CuBSe2(110) with a Ti2AlN(0001) overlayer was studied in r2SCAN+rVV10 with HSE06 band edges (remark: this method failed a lab check: a barrier's change between two metals on one substrate), where its ΦBn equals 1.30 eV and its ΦBp equals 1.04 eV.

Within r2SCAN with HSE06 band edges, a film of MoSi3 on amorphous Al2O3 (remark: a learned potential made the glass; doubtful) is found to have a ΦBp of 4.226 eV.

Within r2SCAN+rVV10, AuSn4(010) on Al(100) is found to have an interface separation energy of 1.50 J/m^2, a closest atomic contact across the interface of 2.62 Å and a ΔΦ (AuSn4 relative to Al) of -0.15 eV.

Ag(001) on B-terminated HfB2(0001) was studied in r2SCAN+rVV10, where its work of interfacial separation per unit area equals 2.81 J/m^2, its metal–substrate work of adhesion Wa (not exceeding 2σ_metal) equals 2.59 J/m^2, its contact angle equals 0 degrees and its equilibrium interface separation deq equals 2.17 Å.

P21/c SrBiO3(010) on Fd-3m ZnRh2O4(110) was studied in r2SCAN+rVV10 with HSE06 band edges, where its Ev(SrBiO3) - Ev(ZnRh2O4) equals 0.35 eV and its Ec(SrBiO3) - Ec(ZnRh2O4) equals -1.49 eV.

Within r2SCAN, MgPd on top of α-Ga2O3(0001) is found to have an interface energy per unit area of -0.25 J/m^2.

LaRu2 on c-BN(001) was studied in r2SCAN with HSE06 band edges (remark: this method failed its lab check), where its ΦBn equals 4.36 eV and its ΦBp equals 1.42 eV.

Within HSE06+SOC, InAs0.375Sb0.625/In0.4375Al0.5625Sb on InAs0.375Sb0.625(110) (remark: a layer has next to no gap) is found to have an Ec(In0.4375Al0.5625Sb) - Ec(InAs0.375Sb0.625) of 0.993 eV, an Ev(InAs0.375Sb0.625) - Ev(In0.4375Al0.5625Sb) of 0.063 eV, a theoretical bandgap of InAs0.375Sb0.625 of -0.033 eV and a theoretical bandgap of In0.4375Al0.5625Sb of 1.023 eV.

Pnma GeSe(100) on F-43m GaN(110) was studied in r2SCAN+rVV10 with HSE06 band edges, where its Ev(GeSe) - Ev(GaN) equals 1.32 eV and its Ec(GeSe) - Ec(GaN) equals -0.35 eV.

Within r2SCAN+rVV10, the RuAl(110)–single-layer MoSe2 interface is found to have a rigid work of separation of 1.350 J/m^2, an interfacial separation d_int of 2.532 Å, a WF of the contact of 4.888 eV and a vacuum level shift on adding the 2D layer of -0.319 eV.

Within HSE06, F as an interstitial at the interface of In0.25Ga0.75As on GaAs(001) (1.56×10¹⁴ per cm²) is found to have an energy of segregation to the interface from within GaAs of -0.19 eV, an energy of segregation to the interface from within In0.25Ga0.75As of 0.00 eV and an E(dopant in In0.25Ga0.75As) − E(dopant in GaAs) of -0.19 eV.

Cu2WS4(001) on AlSb(100) was studied in r2SCAN+rVV10, where its interface separation energy equals 0.27 J/m^2, its closest atomic contact across the interface equals 2.48 Å and its potential step due to the interface dipole equals -0.68 eV.

I4/mmm WSi2(001) on F-43m VFeSb(110) was studied in r2SCAN+rVV10 with HSE06 band edges (remark: this method failed a lab check: a barrier's change between two metals on one substrate), where its ΦBn equals 0.43 eV and its ΦBp equals 1.01 eV.

Within r2SCAN+rVV10, Ti3AlN(111) on La2GeI2(0001) (remark: this method failed a lab check: work of separation) is found to have an interface separation energy of 0.58 J/m^2.

Within r2SCAN+rVV10 with HSE06 band edges, a Na3OCl(110)/cubic HfO2(110) junction is found to have an Ev(Na3OCl) - Ev(HfO2) of -0.93 eV and an Ec(Na3OCl) - Ec(HfO2) of -2.70 eV.

Ga4GeO8(001) on AlInAs2(100) [zincblende (110)] was studied in r2SCAN+rVV10, where its interface separation energy equals 1.29 J/m^2, its closest atomic contact across the interface equals 1.74 Å and its potential step due to the interface dipole equals 0.32 eV.